{"formula": "PdSn4/Si(111) interface", "xc": "DFT (r2SCAN)", "interface energy E_int [J m⁻²]": 0.53}
{"formula": "monoclinic IrHCl4", "sg": "C2/c", "case": "193Ir Mössbauer parameters", "xc": "r2SCAN+rVV10", "ΔE_Q(Ir) [mm/s]": 0.88, "V_zz at the Ir nucleus [×10²¹ V/m²]": 5.70, "asymmetry parameter η of the Ir EFG tensor": 0.15}
{"formula": "orthorhombic ScAu2Sn", "sg": "Cmcm", "case": "197Au Mössbauer parameters", "xc": "DFT (r2SCAN)", "ΔE_Q(Au) [mm/s]": 1.37, "V_zz at the Au nucleus [×10²¹ V/m²]": 12.5, "asymmetry parameter η of the Au EFG tensor": 0.48}
{"formula": "triclinic RbAu(SO4)2", "sg": "P-1", "case": "at 300 K", "xc": "DFT (r2SCAN)", "percent 4-phonon contribution to τ⁻¹ of heat-carrying phonons": 13, "tunnelling contribution as a percentage of thermal conductivity": 12}
{"formula": "rhombohedral Zr2GaC", "sg": "R-3m", "xc": "DFT (r2SCAN)", "position of the lowest plasmon resonance [eV]": 16.18, "spectral width of the hyperbolic regime [eV]": 0.00}
{"formula": "BaSiF6", "sg": "R-3m", "case": "Al on Si's site, in the growth that favours it most", "xc": "r2SCAN with HSE06 band edges", "remark": "further charges may be stable", "defect formation energy at the valence band maximum (q = 0) [eV]": 0.68, "defect formation energy at the valence band maximum (q = -1) [eV]": 3.24}
{"formula": "tetragonal SrCa2Ag", "sg": "P4/mmm", "xc": "DFT (r2SCAN)", "intraband plasma frequency [eV]": 3.02, "rms band velocity at the Fermi level [×10⁵ m/s]": 5.26, "λ × ρ_0 [×10⁻¹⁶ Ω m²]": 32.1, "smallest principal plasma frequency [eV]": 1.89, "maximum plasma energy ħω_p [eV]": 3.45, "product of resistivity and electron mean free path along the most favourable axis [×10⁻¹⁶ Ω m²]": 25.9}
{"formula": "tetragonal calcium nickel nitride (CaNiN)", "sg": "P4_2/mmc", "xc": "hybrid DFT (HSE06)", "largest magnitude of the magnetisation integrated over one Ni-centred atomic sphere [Bohr magnetons]": 0.73, "largest magnitude of the magnetisation integrated over one N-centred atomic sphere [Bohr magnetons]": 0.30}
{"formula": "tetragonal ordered BeGe0.5Si0.5As2", "sg": "I-4", "case": "point defect Li_Be, site 2c at 0 0.5 0.25", "xc": "DD-RSH-CAM", "(0/1-) acceptor level above the valence band [eV]": 0.04, "(0/1-) acceptor level below the conduction band [eV]": 1.25}
{"formula": "monoclinic K2Co(CO3)2·4H2O", "sg": "P2_1/c", "case": "at 300 K", "xc": "r2SCAN+U+rVV10", "median mean free path Λ of thermal energy carriers [nm]": 8.6, "median lifetime of heat-carrying phonons [ps]": 4.2}
{"formula": "a-Ga11Te89 (at.%)", "xc": "r2SCAN with HSE06's shift", "computed Tauc gap [eV]": 0.662}
{"formula": "cubic BaNi4Sn12", "sg": "Im-3", "xc": "DFT (r2SCAN)", "elastic anisotropy (universal index)": 1.8}
{"formula": "lanthanum hafnium oxide pyrochlore", "case": "point defect Nb_Hf", "xc": "hybrid DFT (HSE06)", "(2-/3-) triple acceptor level below the conduction band [eV]": 0.85}
{"formula": "Ti3Mn2Ga", "sg": "P4/mmm", "xc": "DFT (r2SCAN)", "formation energy relative to the convex hull [meV per atom]": 17}
{"formula": "Sn(IO3)4", "sg": "P-1", "case": "Sb on Sn's site, in equilibrium with the phases into which the crystal would decompose", "xc": "r2SCAN+rVV10 with HSE06 band edges", "defect formation energy E^f for a mid-gap Fermi level [eV]": 0.50}
{"formula": "rhombohedral BaNi2Ir", "sg": "R3m", "case": "193Ir Mössbauer parameters", "xc": "DFT (r2SCAN)", "ΔE_Q(Ir) [mm/s]": 3.11, "V_zz at the Ir nucleus [×10²¹ V/m²]": 20.2, "asymmetry parameter η of the Ir EFG tensor": 0.00}